{"compound": "In3GaAs4", "space_group": "P-43m", "system": "+1.6% uniaxial strain along [111], other dimensions held", "method": "MACE-MPA-0 (machine-learned potential)", "E_strain [meV atom⁻¹]": 2.174, "uniaxial stress σ (positive in tension) [GPa]": 1.523}
{"compound": "Al4PAs3", "space_group": "Amm2", "system": "biaxial ε∥ = +0.75%, (001) plane", "method": "GGA-PBE", "E_strain [meV atom⁻¹]": 0.842, "average of the two in-plane principal stresses (tension taken as positive) [GPa]": 0.811}
{"compound": "LaAlO3", "space_group": "I4/mcm", "system": "under uniaxial strain of -1.5% in the [001] direction", "method": "GGA-PBE", "E_strain [meV atom⁻¹]": 2.068, "uniaxial stress σ (positive in tension) [GPa]": -3.839}
{"compound": "MgZnO2", "space_group": "R3m", "system": "[11-20] axis strained by +2.4%, remaining dimensions unchanged", "method": "PET-OMat-S (machine-learned potential)", "E_strain [meV atom⁻¹]": 4.362, "uniaxial stress σ (positive in tension) [GPa]": 4.680}
{"compound": "VW3", "space_group": "Cmmm", "system": "biaxial ε∥ = +1.6%, (010) plane", "method": "PET-OMAD-S (machine-learned potential)", "E_strain [meV atom⁻¹]": 9.291, "average of the two in-plane principal stresses (tension taken as positive) [GPa]": 6.028}
{"compound": "CoAl", "space_group": "P213", "system": "-1% uniaxial strain along [001]", "method": "SevenNet-l3i5 (machine-learned potential)", "E_strain [meV atom⁻¹]": 0.732, "uniaxial stress σ (positive in tension) [GPa]": -1.901}
{"compound": "W3Mo5", "space_group": "C2", "system": "biaxial ε∥ = +1.2%, (001) plane", "method": "r2SCAN meta-GGA", "remark": "doubtful", "E_strain [meV atom⁻¹]": 6.588}
{"compound": "KNaH2", "space_group": "P4/mmm", "system": "+4.5% shear strain between [110] and [001]", "method": "DFT-LDA", "E_strain [meV atom⁻¹]": 1.568, "shearing stress (τ) [GPa]": 0.652}
{"compound": "Sb2Se2Te", "system": "2D slab, biaxially strained in plane by +1.5%", "method": "MACE-MPA-0 (machine-learned potential)", "E_strain [meV atom⁻¹]": 2.781, "mean normal membrane stress (tension positive) [N/m]": 0.953}
{"compound": "Ni5AuZn6", "space_group": "Pmmm", "system": "+0.5% uniaxial strain along [100]", "method": "PET-OMat-S (machine-learned potential)", "E_strain [meV atom⁻¹]": 0.062, "uniaxial stress σ (positive in tension) [GPa]": 0.316}
{"compound": "Ir7Ni", "space_group": "C2/m", "system": "biaxial ε∥ = +1.2%, (100) plane", "method": "GFN1-xTB (tight binding)", "E_strain [meV atom⁻¹]": 5.012, "average of the two in-plane principal stresses (tension taken as positive) [GPa]": 3.682}
{"compound": "SrLaGaO4", "space_group": "I4mm", "system": "biaxial ε∥ = +1.5%, (110) plane", "method": "GGA-PBEsol", "E_strain [meV atom⁻¹]": 4.630, "average of the two in-plane principal stresses (tension taken as positive) [GPa]": 3.972}
{"compound": "Sc2V2GeSi", "space_group": "P4mm", "system": "[100] axis strained by +2%, remaining dimensions unchanged", "method": "PET-OMat-S (machine-learned potential)", "E_strain [meV atom⁻¹]": 2.511, "uniaxial stress σ (positive in tension) [GPa]": 2.342}
{"compound": "ZrGeO4", "space_group": "Pmn21", "system": "biaxial ε∥ = +1.5%, (100) plane", "method": "PET-OMAD-S (machine-learned potential)", "E_strain [meV atom⁻¹]": 5.154, "average of the two in-plane principal stresses (tension taken as positive) [GPa]": 4.890}
{"compound": "Cd4Se3S", "space_group": "P-43m", "system": "+1% biaxial strain parallel to (001), zero out-of-plane strain", "method": "GGA-PBE", "E_strain [meV atom⁻¹]": 1.254, "average of the two in-plane principal stresses (tension taken as positive) [GPa]": 0.955}
{"compound": "Na2FBr", "space_group": "Pmmn", "system": "-2.4% biaxial strain in the (100) plane", "method": "CHGNet 0.3.0 (machine-learned potential)", "E_strain [meV atom⁻¹]": 4.345, "average of the two in-plane principal stresses (tension taken as positive) [GPa]": -1.328}
{"compound": "beta-MnO2", "space_group": "P42/mnm", "system": "-1.5% biaxial strain in the (100) plane, other dimensions held", "method": "MACE-MPA-0 (machine-learned potential)", "E_strain [meV atom⁻¹]": 5.266, "average of the two in-plane principal stresses (tension taken as positive) [GPa]": -6.006}
{"compound": "MnPtGa", "space_group": "P63/mmc", "system": "-0.5% uniaxial strain along [1-100]", "method": "PET-OMat-S (machine-learned potential)", "E_strain [meV atom⁻¹]": 0.168, "uniaxial stress σ (positive in tension) [GPa]": -0.692}
{"compound": "PdNi6AuIn4", "space_group": "Pmm2", "system": "biaxial ε∥ = +0.8%, (001) plane", "method": "SevenNet-0 (machine-learned potential)", "E_strain [meV atom⁻¹]": 0.851, "average of the two in-plane principal stresses (tension taken as positive) [GPa]": 1.025}
{"compound": "Mg3ZnO4", "space_group": "P3m1", "system": "biaxial ε∥ = -1.5%, (11-20) plane", "method": "rigid-ion Morse (force field)", "E_strain [meV atom⁻¹]": 1.783, "average of the two in-plane principal stresses (tension taken as positive) [GPa]": -1.482}
{"compound": "HfZrSi2O8", "space_group": "C222", "system": "under uniaxial strain of +1% in the [100] direction", "method": "PET-OMAD-S (machine-learned potential)", "E_strain [meV atom⁻¹]": 0.624, "uniaxial stress σ (positive in tension) [GPa]": 1.810}
{"compound": "Ga3P2As", "space_group": "Imm2", "system": "[001] axis strained by +2.4%, remaining dimensions unchanged", "method": "GFN1-xTB (tight binding)", "E_strain [meV atom⁻¹]": 3.975, "uniaxial stress σ (positive in tension) [GPa]": 2.287}
{"compound": "Cu3Au-type MnNi3", "system": "under uniaxial strain of +1% in the [111] direction", "method": "MACE-MPA-0 (machine-learned potential)", "E_strain [meV atom⁻¹]": 1.084, "uniaxial stress σ (positive in tension) [GPa]": 3.028}
{"compound": "ZrTiNbN3", "space_group": "Imm2", "system": "under uniaxial strain of -1.5% in the [100] direction", "method": "PET-OMAD-S (machine-learned potential)", "E_strain [meV atom⁻¹]": 2.226, "uniaxial stress σ (positive in tension) [GPa]": -4.590}